strontium hydride SrH₂ (I4/mmm), temperature: 300, doping: 20 by a constant relaxation time in r2SCAN with spin-orbit coupling -> thermopower at 300 K for electron doping of 10²⁰ cm⁻³ within the constant scattering time approximation -174 μV/K, thermopower at 300 K for hole doping of 10²⁰ cm⁻³ within the constant scattering time approximation 52 μV/K
potassium barium phosphide KBaP (F4̄3m), temperature: 300, doping: 20 by a constant relaxation time in r2SCAN with spin-orbit coupling -> thermopower at 300 K for electron doping of 10²⁰ cm⁻³ within the constant scattering time approximation -263 μV/K, thermopower at 300 K for hole doping of 10²⁰ cm⁻³ within the constant scattering time approximation 324 μV/K